Crystal  System  Method  Remark  Overall free-energy barrier ΔG‡ (25 °C, largest climb from the reactants or any earlier minimum) [kJ/mol]  log10 of the Eyring rate constant per bond (s⁻¹) at 25 °C and 1 M etchant  log_10 of the per-bond second-order Eyring rate constant (M⁻¹ s⁻¹) at 25 °C in the dilute limit
aqueous cleavage of the Ge-Si bond of GeH2-Si on an edge of a ten-atom cage cut from silicon and capped with H, as on a (100) face, with Si elsewhere (a cluster model of SiGe) by OH⁻  3 additional explicit water molecules, 1 M etchant, direct pathway without adduct formation  ωB97M-V/SMD//B3LYP-D4  this method missed its lab check; ωB97M-V's barriers for Ge and SiGe are far above those from measured etch rates  116.3  -7.6  -7.6